Computed values

DFT-r2SCAN run on Al4 Mn1 Ni3 (space group Pmmm) finished: states at the Fermi level per eV per atom of its element (Mn 3d) = 0.79, states at the Fermi level per eV per atom of its element (Ni 3d) = 0.43, states at the Fermi level per eV per atom of its element (Al 3p) = 0.21
DFT-r2SCAN run on Li1 O3 Pu1 Rb1 (space group P2₁/m) finished: electron mass (along b) = 5.5 m_e, electron mass (at 12° from [101]) = 48 m_e
DFT-r2SCAN run on Ba3Ca5 (space group P4mm) finished: electrons per atom (filled shells, Ba 5p) = 6.0, band centre from the Fermi level (filled shells, Ba 5p) = -14.61 eV
DFT-r2SCAN run on Mg2 P2 Rh5 Si1 (space group P4/mbm) finished: field gradient Vzz (P) = -3.78 ×10²¹ V/m², field gradient's asymmetry (P) = 0.13
DFT-r2SCAN run on Ga1 O4 Rh1 (space group P2₁/c) finished: nearest neighbours (Rh–O) = 1.93 Å, nearest neighbours (Ga–O) = 1.94 Å
r2SCAN+U shifted to the HSE06 gap run on RbMnCr2O8 (space group P-1) finished: refractive index at long wavelengths = 2.07, electronic permittivity = 4.27, refractive index at 589 nm = 2.19, birefringence at long wavelengths = 0.094, birefringence at 589 nm = 0.161, onset of direct absorption at 1 per μm = 2.69 eV
r2SCAN+rVV10 run on KTlSiSeS2 (space group C2/m) finished: field gradient Vzz (Si) = -2.56 ×10²¹ V/m², field gradient's asymmetry (Si) = 0.89, field gradient Vzz (Se) = 23.8 ×10²¹ V/m², field gradient's asymmetry (Se) = 0.12
r2SCAN+rVV10 run on C₁₄H₁₂CoN₄O₅ (space group C2/m) finished: field gradient Vzz (Co) = 9.87 ×10²¹ V/m², field gradient's asymmetry (Co) = 0.95, quadrupole coupling size (Co) = 100 MHz, highest NQR line (Co) = 19.4 MHz
DFT-r2SCAN run on Ni2ZnGa (space group Fm-3m) finished: unscreened plasma energy of free electrons = 7.02 eV, lowest plasmon = 14.48 eV, plasmonic quality −ε1/ε2 at 633 nm = 0.47, sunlight absorbed by an opaque piece = 38 %, daylight through a 10 nm film = 43 %, mean interband ε2 from 800 to 2500 nm = 7.6
DFT-r2SCAN run on Al1 Ni9 Y2 (space group Cmmm) finished: electrons per atom (filled shells, Y 4d) = 2.3, band centre from the Fermi level (filled shells, Y 4d) = -2.74 eV, electrons per atom (filled shells, Ni 3d) = 8.9, band centre from the Fermi level (filled shells, Ni 3d) = -1.89 eV, electrons per atom (filled shells, Al 3p) = 2.5, band centre from the Fermi level (filled shells, Al 3p) = -3.55 eV
r2SCAN+rVV10 run on C₇H₁₄INaO₆ (space group C222₁) finished: bulk modulus = 13 GPa
DFT-r2SCAN run on Sr2PtAg3 (space group Cm) finished: mean Bader basin volume (Sr) = 19.5 Å³, mean Bader basin volume (Pt) = 30.3 Å³, mean Bader basin volume (Ag) = 25.5 Å³